DFT results

crystal, symmetry, system, method, result, lab value
Ti₄PbN₂, "Cmcm, no. 63", -, GGA-PBEsol, density of states within about 0.4 eV of the Fermi energy 0.536 states/eV per atom, -
Li₂GaMnSe₄, "P2/m, no. 10", spin-unpolarized, GGA-PBEsol, density of states within about 0.4 eV of the Fermi energy 0.815 states/eV per atom; E − EFM (FM-initialized reference) 886.0 meV per Mn atom, -
HfV₂C₂, "C2/m, no. 12", Immm ordering, v2-sregTM, density of states within about 0.4 eV of the Fermi energy 0.380 states/eV per atom, -
orthorhombic MnCoSi, -, -, r²SCAN, density of states within about 0.4 eV of the Fermi energy 0.326 states/eV per atom; DOS spin polarization near EF -24.05 %; maximum local spin moment 3.394 μB, "ordered moment = 3 μB (TiNiSi type, for Mn, approximate)"